In4 S1 Se3 (space group Pmm2, #25), Si_In defect (site 4 of 4), 1-in-16 replacement by rVV10 (remark: doubtful) => net μ_spin per cell 0.333 μB, maximum site-projected spin moment 0.023 μB
Cu1 Rh3(11-20) slab (space group P-6m2, #187), 6.7 Å thick film by HSE => E_vac − EF 4.67 eV